| formula | case | functional | remark | result |
|---|---|---|---|---|
| hydrogen interstitial defect in a-In-Ga-O, In/Ga = 1/2 | sample average | DD-PBE0 + transition-state theory with r2SCAN prefactors | a learned potential made the glass; the activation energy is too high, to judge by measurements | log10 of the defect's diffusivity in cm²/s (at 100 °C, Fermi level at the conduction band minimum, with trapping at charge -1) -20.8; log10 of the defect's diffusivity in cm²/s (at 200 °C, Fermi level at the conduction band minimum, with trapping at charge -1) -16.6; log10 of the defect's diffusivity in cm²/s (at 300 °C, Fermi level at the conduction band minimum, with trapping at charge -1) -13.9; log10 of the defect's diffusivity in cm²/s (at 400 °C, Fermi level at the conduction band minimum, with trapping at charge -1) -12.0 |
| freestanding HfO₂ membrane with (111) faces and 2 cation layers, derived from the monoclinic P21/c polymorph | H₂O coverage of 4 per 49 Å² on each side | PBEsol on r2SCAN+rVV10 geometries | not checked against measurements; sensitive to the arrangement of H | magnitude of the difference between its faces' vacuum levels 0.01 eV |